Calculated properties

According to rev-vdW-DF2, adsorbed cyclo-BBB on the (111) surface of rhodium (remark: some starts fell apart, so it may be short-lived) has a net adsorbate charge (Bader partitioning of the electron density) of 0.36 e, an adsorption-induced work function change at a coverage of one adsorbate per 1.01 nm² of -0.04 eV and a highest unscaled harmonic adsorbate frequency ω_max of 693 cm⁻¹.
According to LAK on r²SCAN geometries, an O atom (bonded to 1 In, 1 Ga and 1 Zn at 1.78 to 2.07 Å) in low-density amorphous InGaZnO₄ (4.75 g/cm³) (sample 3, generated by quenching, no defect introduced) (remark: such values missed their lab check; a learned potential made the glass; the sign means little, as η is near 1) has a ¹⁷O quadrupolar coupling constant C_Q of 4.36 MHz.
At the r²SCAN+rVV10 level, H₂O adsorbed on AlN(101̄0), with one F on each top Al and one H on each top N (adsorbed without dissociation, 1.08/nm²) shows a surface deformation energy of 0.06 eV, an adsorbate strain energy (distortion/interaction analysis) of 0.01 eV, an adsorbate-slab interaction energy, excluding deformation energies of -0.76 eV, a nonlocal dispersion contribution to the adsorption energy of -0.11 eV, a zero-point energy change upon adsorption (ΔZPE) of 0.07 eV and a highest harmonic ν̃ of the adsorbate of 3880 cm⁻¹.
At the optB88-vdW//rev-vdW-DF2 level, the dissociation of adsorbed SiN into adsorbed N and Si on the Ni-terminated δ-Ni₂Si(100) surface (lattice parameters b < a < c) (remark: not checked against measurements; the surface itself rearranges) shows a reaction energy at infinite separation of the adsorbed species of 0.43 eV.
According to HSE06, wurtzite Al0.67Sc0.33N with In on 12.5% of the cation sites (stress-free, one quasi-random Al26Sc16In6N48 cell, single domain) (remark: not checked against measurements) has a stiffness coefficient C11 of 294 GPa, a stiffness coefficient C12 of 143 GPa, a stiffness coefficient C13 of 127 GPa, a stiffness coefficient C33 of 210 GPa and a stiffness coefficient C44 of 94 GPa.
According to rev-vdW-DF2//PBE0-D3(BJ), the gas-phase reaction SiCl3CH2CHCH2 → CH2CHCH2Cl + SiCl2 (remark: not checked against measurements) has a ΔH_298K of reaction of 277.5 kJ/mol.
At the PBE0-D3(BJ)//ωB97X-D3(BJ) level, the gas-phase dissociative ionization e⁻ + Cu(acac)(C2H4) → Cu(acac)⁺ + C2H4 + 2 e⁻ (acac: acetylacetonato) (remark: not checked against measurements; the double hybrid and the other functionals disagree) shows a 0 K thermochemical limit for the reaction of 9.14 eV.
According to r²SCAN+rVV10, Hf(MeCp)2Me(OMe) adsorbed on bare Mo(110) (coverage 0.65 per nm², reacted: its Hf on 1 Mo, 4 of its C on 2 Mo, 1 of its H on 2 Mo, 3 of its C on 1 Mo, 1 of its H on 1 Mo, rearranged, and in the adsorbate 4 Hf-C and 1 C-H bonds opened and 1 Hf-H bond formed) (remark: this method missed its lab check; other products may be lower) has a reactive adsorption energy relative to the gas-phase molecule (negative = exothermic) of -3.98 eV.
At the HSE06 level, a Hf dopant on a Ga site in β-gallium oxide (at the 4i position with 6 O nearest neighbours, average bond length 2.00 Å, with elemental reservoirs) (remark: a hybrid suits this metal reservoir poorly; not checked against measurements) shows a formation energy ΔEf with the Fermi level at the center of the bandgap of -5.08 eV, a lowest-formation-energy charge state at midgap of 1 e and a ΔEf(q = +1) with the Fermi energy at the VBM of -7.19 eV.
According to r²SCAN+rVV10, a wurtzite Al₀.₆₇Sc₀.₃₃N(0001) film sandwiched between Ti-terminated TiN(111) electrodes under short-circuit conditions (8 cation planes thick, ordered alloy with zigzag chains of the rarer cation, rock-salt TiN strained to fit the film, abrupt single-domain model, with 1 N added for each outermost cation at its top interface, polarized away from the top interface, planes counted from the interface that the polarization points away from) (remark: not checked against measurements; the electrode is strained by up to 5.6%; an electrode reconstructed) has a layer-resolved out-of-plane cation–anion polar shift (cation layer 1) of 0.48 Å, a layer-resolved out-of-plane cation–anion polar shift (cation layer 2) of 0.48 Å, a layer-resolved out-of-plane cation–anion polar shift (cation layer 3) of 0.49 Å, a layer-resolved out-of-plane cation–anion polar shift (cation layer 4) of 0.49 Å, a layer-resolved out-of-plane cation–anion polar shift (cation layer 5) of 0.49 Å and a layer-resolved out-of-plane cation–anion polar shift (cation layer 6) of 0.49 Å.
At the RPBE on rescaled rev-vdW-DF2 geometries level, Cl_Si in NiSi₂(111) (Si-terminated, top-plane site) (structural relaxation displaces chlorine from the site) (remark: the same calculation in rev-vdW-DF2 missed its lab check on pure metals; metastable, as the impurity lies lower away from the site) shows a reaction energy for substituting Cl for Si, consuming HCl(g) and yielding ½ H₂(g) and Si(s) of 0.63 eV and a segregation energy ΔE_seg referenced to a like site 4.6 Å beneath the surface (negative values favour this site) of -2.83 eV.
At the HSE06 on r²SCAN geometries level, an In atom (bonded to 6 O; 3.97 Å from the defect) at an O vacancy holding two H (charge 0; as two H on metals; the missing O was bonded to 3 In and 1 Zn; nearest metals In at 2.1 Å, In at 2.2 Å, Zn at 2.3 Å, In at 3.1 Å and In at 3.2 Å) in amorphous mixed oxide of indium, gallium and zinc in the atomic proportions 10:1:1 (remark: such values missed their lab check, which had only other elements; a learned potential made the glass) shows a ¹¹⁵In NQCC (C_Q) of 194 MHz.
According to r²SCAN ΔSCF, an O atom (neighbours In at 2.14 Å (which has 5 O), In at 2.18 Å (5 O), In at 2.22 Å (4 O), In at 2.23 Å (5 O); 2.48 Å from the defect) at an O vacancy (charge 0; the missing O was bonded to 3 In; nearest metals In at 1.5 Å, In at 1.9 Å, In at 2.9 Å, In at 3.5 Å and In at 3.7 Å) in amorphous mixed oxide of indium, gallium and zinc in the atomic proportions 4:1:1 (remark: not checked against measurements; a learned potential made the glass; the structure isn't a minimum in HSE06) has a core-electron binding energy shift ΔCEBE of O 1s from the O mean in the defect-free film of 0.09 eV.
At the r²SCAN+rVV10 level, one Ga atom on free-standing monolayer h-BN with a divacancy (remark: not checked against measurements; the atom falls into the opening, which then holds it; a hop in from further out wasn't calculated; leaving the opening costs more) shows a penetration barrier through the sheet from the landing site of 0.00 eV.
According to r²SCAN-D4//ωB97X-D3(BJ), the gas-phase ion-pair formation e⁻ + Fe(allyl) → Fe⁺ + allyl⁻ + e⁻ (remark: not checked against measurements; a ground state's spin is unsure) has a 0 K thermochemical limit for the reaction of 9.10 eV.
At the transition-state theory on HSE06-D3(BJ)//r²SCAN+rVV10 level, the reaction [C6H5N]H* + Ru(EtCp)2 → [C6H5N]Ru(EtCp)* + EtCpH (Ru(EtCp)2 = bis(ethylcyclopentadienyl)ruthenium) at a full inhibitor layer of aniline (bound by aniline + OH* → C6H6N* + H2O; 3.6 per nm²) on wurtzite CoO(0001) with 5.7 bridging OH per nm² (a model of cobalt's native oxide) (1.40 nm² cell, gas at 10 Pa) (remark: not checked against measurements; from a constrained structure, not a true saddle; with estimated vibrations) shows a log10 k_fwd (k_fwd in s⁻¹, adsorbed reactant) at 250 °C of -44.9.